* one fluorine atom introduced into the amorphous Al₆₀Ti₄₀ structure, one cell, most stable site, distances to neighboring Ti atoms 2.05, 2.05, 2.11 and 2.14 Å, without ZPE correction: r2SCAN meta-GGA (remark: not checked against measurements; a learned potential made the glass) solution energy at the most stable site (per atom, from F2 gas) -3.70 eV
* an extra B atom in amorphous Ti60Ni40, mean over cells, without zero-point energy: r2SCAN meta-GGA (remark: not checked against measurements; a site's energy may be too low, if the glass itself settled; a most stable site has a host atom moved to another place, and a lower one may have been missed; a learned potential made the glass) solution energy at the most stable site (per atom, from α-rhombohedral B) -1.37 eV